When WMoCr (#156) is calculated with GGA-PBEsol (remark: without LO-TO splitting), the highest optical phonon frequency at Γ is 279 cm⁻¹.
When tellurium incorporated on the selenium sublattice (site 1 of 3) in a sheet of ordered HfS0.5Se1.5 (1 in 18) is calculated with rev-vdW-DF2 (remark: doubtful: it includes the strain energy of another functional's geometry), the substitutional energy is 0.85 eV.
When Pb substituting for Ga in TiCoPdGa (I-4m2) (1 in 8) is calculated with r2SCAN+SOC, the substitutional energy is 2.05 eV.
When a neutral Te-on-Ag antisite (site 1 of 2) in AgSbTe2 (P-3m1) (36-atom cell, from the pure elements) is calculated with optB88-vdW (remark: doubtful: it includes the strain energy of another functional's geometry), the formation energy is -0.03 eV.
We ran PBEsol+DMFT on the (001) surface of NaRhF6 (Fm-3m) (12.5 Å film) and found that its calculated energy gap is 0.47 eV.
We ran HSEsol+SOC on the (11-20) surface plane of CdHg2Zn2S5 (#160) (4.0 Å film) (remark: doubtful: it includes the strain energy of another functional's geometry) and found that its specific surface energy is 0.27 J/m².
We ran HSE on a neutral bromine monovacancy in Ag3BrI2 (#8) (30-atom cell, from the pure elements) (remark: doubtful: it includes the strain energy of another functional's geometry) and found that its formation energy is 3.35 eV.
When the (010) surface plane of CsAuClF2 (#12) (9.8 Å film) is calculated with WC, the IP is 6.15 eV.